Calculated properties

At the r2SCAN meta-GGA level, fluorite-type Sn<sub>2</sub>Pt shows a net magnetic moment of 0.00 μB per atom.
According to r2SCAN meta-GGA, Mo<sub>7</sub>Nb<sub>9</sub> in P4/mmm has a net magnetic moment of 0.00 μB per atom.
At the r2SCAN+U level, V<sub>3</sub>Y<sub>2</sub>O<sub>9</sub> in P2<sub>1</sub> shows a net magnetic moment of 0.21 μB per atom.
According to PBE0, WSm<sub>3</sub>O<sub>6</sub>Cl<sub>3</sub> in P6<sub>3</sub>/m (remark: 4f moments left out) has a net magnetic moment of 0.00 μB per atom.
At the r2SCAN+rVV10 level, Y<sub>3</sub>La<sub>2</sub>Ge<sub>4</sub> in P2<sub>1</sub>/c (remark: the magnetic order is undecided) shows a net magnetic moment of 0.04 μB per atom.
At the r2SCANh level, α-NbO2 in I41/a shows a net magnetic moment of 0.00 μB per atom.
At the r2SCAN meta-GGA level, BeZn<sub>4</sub>S<sub>5</sub> in I-4 shows a net magnetic moment of 0.00 μB per atom.
At the r2SCAN meta-GGA level, Sc3Bi2Se in P-3m1 shows a net magnetic moment of 0.00 μB per atom.
At the r2SCAN meta-GGA level, Al<sub>8</sub>Cu<sub>4</sub>Tb in I4/mmm (remark: 4f moments left out) shows a net magnetic moment of 0.00 μB per atom.
According to DFT (PBEsol), Ti<sub>4</sub>GeN<sub>3</sub> in P6<sub>3</sub>/mmc has a net magnetic moment of 0.00 μB per atom.
At the optB86b-vdW level, Pb4Bi in R-3m shows a net magnetic moment of 0.00 μB per atom.
According to r2SCAN+rVV10, hexagonal Y<sub>2</sub>O<sub>2</sub>S has a net magnetic moment of 0.00 μB per atom.
At the r2SCAN meta-GGA level, CoU in I2<sub>1</sub>3 shows a net magnetic moment of 0.00 μB per atom.
At the r2SCAN meta-GGA level, defect chalcopyrite CdAl2Se4 in I-4 shows a net magnetic moment of 0.00 μB per atom.
According to r2SCAN+U, VMg<sub>14</sub>CaO<sub>16</sub> in P4/mmm has a net magnetic moment of 0.00 μB per atom.
At the r2SCAN meta-GGA level, ScTi2N2 in R-3m shows a net magnetic moment of 0.00 μB per atom.